Calculated properties

mTASK predicts that an isolated sheet of CoFCl (P2₁/m, #11) (2-layer) has a total magnetic moment per atom of 1.0 μ_B/atom.